First-principles data

According to DFT (LDA), Sn2PtS5Se [P3m1] has a hole conductivity effective mass (directional harmonic mean) of 1.538 m₀.
At the rev-vdW-DF2 level, ordered W₀.₇₅Mo₀.₂₅S₀.₅Se₁.₅ [P3m1, No. 156] (+2.4% uniaxial strain along [11-20], other dimensions held) shows a hole conductivity effective mass (directional harmonic mean) of 0.898 m₀.
At the GFN1-xTB (tight binding) level, wurtzite BP shows a hole conductivity effective mass (directional harmonic mean) of 0.293 m₀.
At the DFT-PBE level, SnNa₂MgSe₄ [C2/m, No. 12] shows a hole conductivity effective mass (directional harmonic mean) of 0.716 m₀.
According to DFT-PBEsol, delafossite AgInO₂ (remark: doubtful: the gap is so narrow that the bands may be inverted) has a hole conductivity effective mass (directional harmonic mean) of 0.922 m₀.
At the DFT-r2SCAN level, ordered ZnSe₀.₈Te₀.₂ [I-4m2, No. 119] shows a hole conductivity effective mass (directional harmonic mean) of 0.296 m₀.
According to DFT-PBE, V₃In₃N₈ [Pm, No. 6] (+3.6% biaxial strain in the (001) plane) (remark: doubtful) has a hole conductivity effective mass (directional harmonic mean) of 1.573 m₀.
According to DFT-r2SCAN, ordered W₀.₅Mo₀.₅S₀.₂₅Te₁.₇₅ [Pm, No. 6] (+2% uniaxial strain along [100], other dimensions held) has a hole conductivity effective mass (directional harmonic mean) of 1.621 m₀.
At the rVV10 level, ScGe₂SbTe₅ [P3m1, No. 156] shows a hole conductivity effective mass (directional harmonic mean) of 0.167 m₀.
At the DFT-PBE level, Zr₂PbBaO₆ [P4/mmm, No. 123] (remark: doubtful) shows a hole conductivity effective mass (directional harmonic mean) of 1.622 m₀.
At the DFT-PBE level, HfGeO₄ [Cmmm, No. 65] shows a hole conductivity effective mass (directional harmonic mean) of 1.732 m₀, a shear modulus (VRH average) of 110.2 GPa, a Young's modulus E in the Hill approximation of 281.0 GPa, a polycrystalline Poisson's ratio ν (Hill average) of 0.274 and a longitudinal sound speed in the polycrystalline material of 6.767 km/s.
According to r2SCAN+D3(BJ), Cs3RbF4 [Cmmm] (remark: doubtful) has a hole conductivity effective mass (directional harmonic mean) of 2.131 m₀.
At the DFT-PBE level, AlBiYN₃ [Imm2, No. 44] (at 4 GPa) shows a hole conductivity effective mass (directional harmonic mean) of 0.351 m₀.
At the PW91 level, ordered Sn₀.₅Si₀.₅O₂ [C2/m, No. 12] (remark: doubtful) shows a hole conductivity effective mass (directional harmonic mean) of 3.403 m₀.
At the DFT-PBE level, a two-dimensional (2D) nanosheet of As₂SeS₂ (-2% biaxial strain in its plane) shows a hole conductivity effective mass (directional harmonic mean) of 0.725 m₀, a strain-induced change in total energy of 3.223 meV atom⁻¹ and a mean normal membrane stress (tension positive) of -0.458 N/m.
According to DFT-PBE, TaBiCs₄Cl₁₂ [R-3m, No. 166] (-1% biaxial strain in the (0001) plane) has a hole conductivity effective mass (directional harmonic mean) of 3.167 m₀, a strain-induced change in total energy of 0.268 meV atom⁻¹ and a mean in-plane stress σ∥ (positive = tensile) of -0.118 GPa.